Simulation summary

Compound  Space group  Case  Method  Density of states within about 0.4 eV of the Fermi level [states/eV per atom]  Energy relative to the unstrained cell [meV/atom]  Uniaxial stress, positive in tension [GPa]
Pt2Pd2GeSi  Cm  -1.2% uniaxial strain along [010]  PBEsol  0.312  0.658  -1.255